Computed values

Within SevenNet-l3i5 (machine-learned potential), the (11-20) face of hexagonal IrCo₂ in P-6m2 (5.2 Å film) (remark: not the ground state) is found to have a surface energy of 2.88 J/m².
monoclinic Sc₂IrNi₂Pt in C2/m was studied in SOGGA, where its density of states within about 0.4 eV of the Fermi level equals 0.876 states/eV per atom.